First-principles data

r2SCAN+SOC predicts that tetragonal Ag2MgGeS4 [I-4] has a valence spin splitting of 6 meV, a valence spin splitting coefficient α of 0.08 eV Å and a conduction spin splitting of 0.00 meV.
r2SCAN gives hexagonal yttrium iron silicide (YFe3Si2) [P63/mmc] an interband ε2 (0.5 eV) of 51, an interband ε2 (0.75 eV) of 42, an interband ε2 (1 eV) of 33, an interband ε2 (1.25 eV) of 21, an interband ε2 (1.5 eV) of 20 and an interband ε2 (2 eV) of 18.
r2SCAN+rVV10 gives triclinic C18H14N4O2S [P-1] a distance to the next valence band of 0.13 eV.
r2SCAN+rVV10 gives La5CuBi3 [P63/mcm] a calculated band gap with spin-orbit coupling of 0.00 eV.